[DFT-PBEsol] tetragonal CuRuTi4 (P4/mmm), cell parameters taken from Ti4RuAg: density of states within about 0.2 eV of the Fermi energy = 0.686 states/eV per atom, Drude plasma energy ħω_p averaged over directions = 3.510 eV, intraband plasma frequency ωp (E ∥ ab) = 3.969 eV, ωp ∥ c = 2.335 eV, directionally averaged resistivity–mean free path product = 15.46 10⁻¹⁶ Ω m², ab-plane ρ × λ = 11.74 10⁻¹⁶ Ω m²
[hybrid DFT (HSE06)] orthorhombic Sn2AuNi5 (Amm2): density of states within about 0.2 eV of the Fermi energy = 0.401 states/eV per atom